Computed values

Compound; Symmetry; Theory; Result
AgPd3Ba2; R-3m, rhombohedral; r2SCAN; "bare Drude plasma energy 3.43 eV; lowest principal unscreened plasma frequency 3.29 eV; position of the lowest plasmon resonance 7.85 eV; solar absorptance of an opaque sample 50 %; luminous transmittance of a 10 nm thick film 31 %; width of the hyperbolic region 0.00 eV"
SnAg4Pd; C2/m, monoclinic; r2SCAN; "bare Drude plasma energy 6.39 eV; lowest principal unscreened plasma frequency 6.09 eV; −Re(ε)/Im(ε) at a wavelength of 633 nm 1.1; solar absorptance of an opaque sample 27 %; luminous transmittance of a 10 nm thick film 36 %; width of the hyperbolic region 0.00 eV"
InAu5Cu6; Cmmm, orthorhombic; r2SCAN; "bare Drude plasma energy 7.96 eV; lowest principal unscreened plasma frequency 7.56 eV; −Re(ε)/Im(ε) at a wavelength of 633 nm 2.6; solar absorptance of an opaque sample 19 %; luminous transmittance of a 10 nm thick film 47 %; width of the hyperbolic region 0.00 eV"
Ir4Ti3Mg; R-3m, rhombohedral; r2SCAN; "bare Drude plasma energy 3.36 eV; lowest principal unscreened plasma frequency 3.28 eV; position of the lowest plasmon resonance 13.11 eV; solar absorptance of an opaque sample 46 %; luminous transmittance of a 10 nm thick film 21 %; width of the hyperbolic region 0.00 eV"
Ca6In5Ge; Cmmm; r2SCAN; "bare Drude plasma energy 4.44 eV; lowest principal unscreened plasma frequency 4.22 eV; position of the lowest plasmon resonance 11.62 eV; −Re(ε)/Im(ε) at a wavelength of 633 nm 0.87; solar absorptance of an opaque sample 33 %; luminous transmittance of a 10 nm thick film 38 %"
In2TiZr3; Cmmm, orthorhombic; r2SCAN; "bare Drude plasma energy 2.31 eV; lowest principal unscreened plasma frequency 2.00 eV; position of the lowest plasmon resonance 14.31 eV; −Re(ε)/Im(ε) at a wavelength of 633 nm 0.09; solar absorptance of an opaque sample 42 %; luminous transmittance of a 10 nm thick film 24 %"
Rh2MoB4; Immm, orthorhombic; r2SCAN; "bare Drude plasma energy 4.51 eV; lowest principal unscreened plasma frequency 3.64 eV; position of the lowest plasmon resonance 22.96 eV; solar absorptance of an opaque sample 43 %; luminous transmittance of a 10 nm thick film 18 %; width of the hyperbolic region 0.00 eV"
Ir2NiW; Pmmm, orthorhombic; r2SCAN; "bare Drude plasma energy 5.70 eV; lowest principal unscreened plasma frequency 4.19 eV; solar absorptance of an opaque sample 35 %; luminous transmittance of a 10 nm thick film 11 %; width of the hyperbolic region 0.00 eV; average interband ε₂ between 800 and 2500 nm 44"
GaIrRhMg; F-43m, cubic; r2SCAN; "bare Drude plasma energy 6.53 eV; position of the lowest plasmon resonance 19.59 eV; −Re(ε)/Im(ε) at a wavelength of 633 nm 0.08; solar absorptance of an opaque sample 40 %; luminous transmittance of a 10 nm thick film 29 %; average interband ε₂ between 800 and 2500 nm 13"
Zn5Cu5Ca2; Pmmm, orthorhombic; r2SCAN; "bare Drude plasma energy 6.64 eV; lowest principal unscreened plasma frequency 5.63 eV; position of the lowest plasmon resonance 11.57 eV; −Re(ε)/Im(ε) at a wavelength of 633 nm 2.3; solar absorptance of an opaque sample 22 %; luminous transmittance of a 10 nm thick film 47 %"
AlGa3Zn2; P21/m, monoclinic; r2SCAN; "bare Drude plasma energy 5.30 eV; lowest principal unscreened plasma frequency 3.55 eV; position of the lowest plasmon resonance 13.68 eV; −Re(ε)/Im(ε) at a wavelength of 633 nm 0.46; solar absorptance of an opaque sample 25 %; luminous transmittance of a 10 nm thick film 10 %"
Sn3In4Ba2Ge; P-4m2, tetragonal; r2SCAN; "bare Drude plasma energy 5.05 eV; lowest principal unscreened plasma frequency 1.30 eV; position of the lowest plasmon resonance 10.92 eV; solar absorptance of an opaque sample 39 %; luminous transmittance of a 10 nm thick film 17 %; width of the hyperbolic region 0.77 eV"
Mn2Hf; P63/mmc, hexagonal; r2SCAN; "bare Drude plasma energy 1.98 eV; position of the lowest plasmon resonance 7.92 eV; −Re(ε)/Im(ε) at a wavelength of 633 nm 0.02; solar absorptance of an opaque sample 42 %; luminous transmittance of a 10 nm thick film 20 %; average interband ε₂ between 800 and 2500 nm 39"
Ga2RuLa2; C2/m, monoclinic; r2SCAN; "bare Drude plasma energy 2.00 eV; lowest principal unscreened plasma frequency 1.84 eV; position of the lowest plasmon resonance 12.83 eV; solar absorptance of an opaque sample 43 %; luminous transmittance of a 10 nm thick film 21 %; width of the hyperbolic region 0.00 eV"
Ga9Pd2Sr3; Immm, orthorhombic; r2SCAN; "bare Drude plasma energy 3.38 eV; lowest principal unscreened plasma frequency 2.90 eV; position of the lowest plasmon resonance 13.03 eV; −Re(ε)/Im(ε) at a wavelength of 633 nm 0.22; solar absorptance of an opaque sample 38 %; luminous transmittance of a 10 nm thick film 22 %"
PdSrLi; P4/nmm, tetragonal; r2SCAN; "bare Drude plasma energy 3.86 eV; position of the lowest plasmon resonance 7.07 eV; −Re(ε)/Im(ε) at a wavelength of 633 nm 0.29; solar absorptance of an opaque sample 46 %; luminous transmittance of a 10 nm thick film 40 %; width of the hyperbolic region 0.00 eV"